Computed values

crystal & case & method & min. Rh-Rh bond distance [Å] & longest Rh–Rh bond length [Å] & Rh(surface)-Cl(adsorbate) bond distance [Å] \\
\hline
clean Rh(111) surface & surface Rh atom (bonded to 9 Rh, and to Cl of the adsorbate; level with the adsorbate-free surface's top heavy atom; one of 6 alike) beside intact adsorbed TiCl4, adsorbed at a surface density of 1.01 × 10¹⁴ per cm² & r2SCAN+rVV10 & 2.63 & 2.73 & 2.56 \\